HSE06@PBE run on MgCd3Zn2O6 (P3m1, #156) finished: calculated widest gap in the density of states around E_F = 1.427 eV, calculated gap between the highest occupied and lowest unoccupied levels = 1.427 eV
HSE06@PBE run on 2H-MoSe2, W_Mo, 1 in 8 finished: calculated widest gap in the density of states around E_F = 1.280 eV, calculated gap between the highest occupied and lowest unoccupied levels = 1.280 eV [lab value: undoped MoSe2 (2H, P63/mmc): band gap 1.1 eV (bulk, indirect)]
PBE0@PBE run on Ga8Se5S3 (Cm), neutral Se vacancy (site 1 of 5), 32-atom cell finished: calculated widest gap in the density of states around E_F = 1.478 eV, calculated gap between the highest occupied and lowest unoccupied levels = 1.478 eV
HSE06@PBE run on B2AsSb (P-4m2, #115), O_i×, 32-atom cell finished: calculated widest gap in the density of states around E_F = 1.232 eV, calculated gap between the highest occupied and lowest unoccupied levels = 1.232 eV
DFT-PBEsol run on Nb2O5 (Pbam), neutral O vacancy (site 3 of 3), 28-atom cell finished: calculated widest gap in the density of states around E_F = 2.681 eV, calculated gap between the highest occupied and lowest unoccupied levels = 0.000 eV [lab value: Nb2O5 (phase not stated): band gap 3.4 eV (n-type)]
WC run on ordered Hf0.25Zr0.75O2 (Pmm2, #25) finished: calculated widest gap in the density of states around E_F = 4.081 eV, calculated gap between the highest occupied and lowest unoccupied levels = 4.081 eV
DFT-PBE run on alpha-cristobalite SiO2 (P41212), neutral Si vacancy, 24-atom cell finished: calculated widest gap in the density of states around E_F = 3.966 eV, calculated gap between the highest occupied and lowest unoccupied levels = 0.726 eV [lab value: undoped SiO2 (phase not stated): band gap 9.0 eV (300 K)]
HSE06@PBE run on Pb4CdSTe4 (Cm, #8), Te_Pb× (site 2 of 4), 30-atom cell finished: calculated widest gap in the density of states around E_F = 0.829 eV, calculated gap between the highest occupied and lowest unoccupied levels = 0.829 eV